formula  system  theory  remark  hole Fermi energy E$_{v}$ − E$_{F}$ of the undoped host at equal hole density in the rigid-band approximation [eV]  electronic density of states at E$_{F}$ from the undoped band structure, held rigid with the same number of valence band holes [per eV per cm³]
c-Ge (Fd-3m) containing 1.4×10²¹ V atoms per cm³ on lattice sites (3.12 at.%)  periodic charge-neutral doping, pristine r2SCAN lattice constants, SOC not included, using the L-valley conduction band edge  TASK on r2SCAN geometries  not checked against measurements  0.543  4.4e+21
HfS2 (P-3m1) with P on 5.56% of the S sites (1.7×10²¹ cm⁻³)  bulk layered crystal, periodic array of neutral dopants, at the undoped r2SCAN+rVV10 lattice, no spin-orbit coupling  LAK on r2SCAN+rVV10 geometries  not checked against measurements  0.277  1e+22